Calculated properties

reduced-density amorphous InGaZnO<sub>4</sub> (ρ = 4.75 g cm⁻³), O atom (neighbours Zn at 1.86 Å (which has 4 O), Zn at 1.91 Å (4 O), In at 2.05 Å (3 O); 5.09 Å from the defect) at an O vacancy holding one H (charge 0; as H on metal; the missing O was bonded to 1 Ga and 2 Zn; nearest metals Ga at 1.7 Å, Zn at 2.8 Å, Zn at 2.8 Å, In at 3.0 Å and In at 3.6 Å); r2SCAN (remark: not checked against measurements; a learned potential made the glass; this form is never the stable one in HSE06); ¹⁷O isotropic hyperfine coupling constant: -57.9 MHz; principal ¹⁷O HFCC (smallest in magnitude): -46.3 MHz; intermediate-magnitude principal component of the oxygen-17 hyperfine interaction: -46.9 MHz; oxygen-17 principal hyperfine parameter A of largest magnitude: -80.5 MHz
hafnon (hafnium orthosilicate), pair made of the oxygen vacancy and a titanium dopant on a hafnium site (VO–TiHf), +1 charge state, S = 1/2, symmetry close to Cs; DD-PBE0 on HSE06 geometries; total net spin on hafnium atoms: 0.01 electrons; total net spin on oxygen atoms: 0.07 electrons; total net spin on silicon atoms: 0.00 electrons; total net spin on titanium atoms: 0.92 electrons